[DFT-PBEsol] LaPdIn2Si [Imm2, orthorhombic]: density of states within about 0.2 eV of the Fermi energy = 0.262 states/eV per atom, Voigt–Reuss–Hill shear modulus = 39.60 GPa, VRH Young's modulus = 103.3 GPa, ħω_p (directional average) = 3.388 eV, mean ρ0 × λ over crystal directions = 27.41 10⁻¹⁶ Ω m², Poisson's ratio (Voigt–Reuss–Hill average) = 0.304
[hybrid DFT (HSE06)] Y2RuNiZn [Imm2]: density of states within about 0.2 eV of the Fermi energy = 0.459 states/eV per atom
[r²SCAN+SOC] Ca2AuAg [Fm-3m, cubic]: density of states within about 0.2 eV of the Fermi energy = 0.643 states/eV per atom, average vF = 5.940 10⁵ m/s
[DFT (r2SCAN)] AuGe2 [C2/c]: density of states within about 0.2 eV of the Fermi energy = 0.370 states/eV per atom
[DFT (r2SCAN)] vanadium monoxide [P4/nmm, tetragonal], strained +0.75% in shear between [100] and [001]: density of states within about 0.2 eV of the Fermi energy = 0.628 states/eV per atom, average vF = 4.000 10⁵ m/s, strain energy per atom = -0.235 meV atom⁻¹, shearing stress = -0.732 GPa
[vdW-DF] MnRuAl [P4/nmm, tetragonal], in the unit cell of MnFeAl: density of states within about 0.2 eV of the Fermi energy = 0.969 states/eV per atom
[AM05] TiNbGaAl [Pmmm, orthorhombic], biaxially strained by -2% in the (100) plane: density of states within about 0.2 eV of the Fermi energy = 0.559 states/eV per atom, average vF = 4.809 10⁵ m/s
[WC] VPd3Cu2 [P4/mmm, tetragonal]: density of states within about 0.2 eV of the Fermi energy = 0.792 states/eV per atom
[hybrid DFT (HSE06)] MgYZn2 [Fm-3m, cubic]: density of states within about 0.2 eV of the Fermi energy = 0.328 states/eV per atom, average vF = 8.200 10⁵ m/s
[rSCAN] AgLaSn [P4/nmm, tetragonal]: density of states within about 0.2 eV of the Fermi energy = 0.294 states/eV per atom
[HISS] RhPdZnAl [P4mm, tetragonal]: density of states within about 0.2 eV of the Fermi energy = 0.197 states/eV per atom, average vF = 8.510 10⁵ m/s
[hybrid DFT (HSE06)] BaPd2 [P6/mmm, hexagonal]: density of states within about 0.2 eV of the Fermi energy = 0.198 states/eV per atom, average vF = 5.824 10⁵ m/s, Voigt–Reuss–Hill shear modulus = 17.17 GPa, VRH Young's modulus = 46.52 GPa, elastic stiffness coefficient c11 = 95.98 GPa, elastic stiffness coefficient c12 = 64.68 GPa
[TM] La2Ag2SbP [P-6m2, hexagonal]: density of states within about 0.2 eV of the Fermi energy = 0.873 states/eV per atom
[r²SCAN+rVV10] NiAs-type titanium arsenide [P6_3/mmc, hexagonal], at a pressure of 6 GPa: density of states within about 0.2 eV of the Fermi energy = 0.719 states/eV per atom, average vF = 3.330 10⁵ m/s
[hybrid DFT (HSE06)] V2CPb [P6_3/mmc, hexagonal]: density of states within about 0.2 eV of the Fermi energy = 0.274 states/eV per atom, Voigt–Reuss–Hill shear modulus = 58.27 GPa, VRH Young's modulus = 152.7 GPa, elastic stiffness coefficient c11 = 237.1 GPa, elastic stiffness coefficient c12 = 153.7 GPa, elastic stiffness coefficient c13 = 55.61 GPa
[OFR2] SrLaAg2Sb2 [P-3m1, trigonal], in the unit cell of SrLaPd2Sb2: density of states within about 0.2 eV of the Fermi energy = 0.351 states/eV per atom